DFT results

According to r²SCAN+rVV10, K1 Mo2 O8 Sc1 (P-3m1) has a G of 20 GPa and a modulus of elasticity in tension of 52 GPa.
At the GGA-PBEsol level, Li1 Mg3 Pb2 (Pn-3m) shows a phonon-limited resistivity along the most conductive direction at room temperature, including spin-orbit coupling of 49.06 μΩ-cm, a resistivity anisotropy ρ_max/ρ_min with SOC of 1.00, a phonon contribution to the resistivity at 77 K (Ziman formula, spin-orbit effects included) of 8.56 μΩ-cm, a phonon-limited temperature coefficient of resistivity α (300 K, SOC included) of 0.360 % per K, a Drude electron collision time at room temperature with spin-orbit effects included of 12.1 fs and a ħω_p (PBEsol+SOC) of 2.87 eV.
According to r²SCAN, Y3MgC (Pm-3m) has a cell volume per atom of 24.9 Å3/atom.
At the HSEsol level, Ga2 Mg1 Te4 (I-4) shows an ε_∞ of 7.50, a frequency of the lowest-lying optic mode at the zone centre of 58 cm-1 and a highest Γ-point phonon frequency including LO–TO splitting of 271 cm-1.
At the r²SCAN level, Ni1 Tc1 Ti2 (Fm-3m) shows a net magnetization of 0.00 μ_B/atom.
At the r²SCAN level, alpha-SrCr2O4 shows a mass density of 4.85 g/cm^3, an energy above the lowest-energy combination of other phases of -59 meV/atom and a cohesion energy of 5.55 eV per atom.
According to HSE, Ag2 S4 Sn1 Zn1 (I-42m) has a smallest HSE06 direct gap between the first and second conduction bands near the band edge (up to 5 eV) of 2.07 eV.
According to HSE, Pb2 Te3 (C2/c) has a calculated smallest direct gap of 0.84 eV.
According to r²SCAN, S2 Sr1 (I4/mcm) has a G of 31 GPa and a modulus of elasticity in tension of 78 GPa.
According to r²SCAN+rVV10 with independent particles and HSE06's gap, where absorption reaches 1 per μm, Ga2 Se5 (I4/m) (gap: HSE06, wavelength: 589, thickness: 500) (remark: by direct transitions alone, 0.07 eV above the indirect gap) has an optical absorption edge taken at α = 1 μm⁻¹ of 2.36 eV.
According to GGA-PBEsol, Co4 Ge2 Si2 Zr3 (Immm) has a ΔE_f of -0.84 eV per atom.
At the r²SCAN level, Al8 Co1 Sr2 (P4/mmm) shows a bulk modulus K of 64 GPa.
At the HSE level, Cu3 P1 Se4 (I-42m) (temperature: 300) shows a c-axis lattice thermal conductivity at room temperature from the Boltzmann transport equation with HSE06 of 2.55 W m-1 K-1.
According to r²SCAN+DMFT at 600 K with no U on the anions, Mg1 Ni4 O6 (Cmcm) has a ratio of DMFT to DFT optical spectral weight up to 0.5 eV of 29 %, a visible light transmittance of a 10 nm metal film (DMFT) of 64 %, a share of incident solar energy absorbed by a flat surface in DMFT of 63.9 %, an α(5000 nm) from DMFT of 16.9 per μm, a reflectivity at 5000 nm (DMFT) of 74 % and a paramagnetic gap from the DMFT optics calculation of 0.0 eV.
At the HSE level, Cu2 In2 Mg1 S5 (C2) shows a ΔE_f of -0.81 eV per atom.
At the r²SCAN level, Hf2 N2 Y1 (Immm) shows a mass density of 10.21 g/cm^3, an energy above the lowest-energy combination of other phases of 57 meV/atom, a cohesion energy of 6.87 eV per atom and a density of states at the Fermi level of 0.39 per eV per atom.
According to perturbation theory (r²SCAN), Ge1 Li2 Se3 (Cmc2_1) has an ε_∞ used in AMSET of 5.2.
Experiment gives HgS (P3121) a formation enthalpy of -0.302 eV/atom (α (cinnabar), 298 K). At the r²SCAN+rVV10 level, cinnabar (HgS) shows a ΔE_f of -0.24 eV per atom.
At the r²SCAN+rVV10 level, CaBi4S7 (C2/m) shows a mass density of 5.97 g/cm^3, an energy above the lowest-energy combination of other phases of 13 meV/atom and a cohesion energy of 3.61 eV per atom.
According to r²SCAN, quasi-harmonic to first order, In1 O6 Os1 Sr2 (P2_1/c) has a direction-averaged linear expansion coefficient α_L(300 K) computed with the r2SCAN functional of 7.7 ppm/K, an average linear thermal expansion coefficient from 300 to 1000 K calculated with r2SCAN of 9.0 ppm/K, a r2SCAN Grüneisen parameter γ at room temperature of 1.45 and an isochoric temperature derivative of pressure at room temperature from r2SCAN of 3.71 MPa/K.
At the r²SCAN+rVV10 level, Be1 Hg1 S2 (102) (I-42d) shows a specific surface energy of 0.56 J m-2.
At the r²SCAN level, Cu3 Ni1 (Pm-3m) shows a transport spin polarization (negative if minority spins dominate) of 0.00 %, a minimum directional plasma frequency of 6.24 eV, a largest principal plasma frequency of 6.24 eV, a ρ × λ of 7.9 10⁻¹⁶ Ω m², a ρλ figure of merit along the optimum axis of 7.9 10⁻¹⁶ Ω m² and a resistivity times electron mean free path along the axis where the product is largest of 7.9 10⁻¹⁶ Ω m².
At the strained cells' stresses (r²SCAN+rVV10) level, Hg1 Se4 Sn1 Tl2 (I-42m) shows a P-wave modulus (AMSET input) of 51 GPa.
According to r²SCAN+U, Ba2LaCu2NbO8 (I4/mcm) has a ΔE_f of -2.68 eV per atom.